Computed values

* orthorhombic Hf3NiC [Cmcm, no. 63]: BEEF-vdW energy of formation -0.63 eV/atom
* monoclinic PbSi4C4Sn [Cm, no. 8]: r2SCAN meta-GGA energy of formation 0.45 eV/atom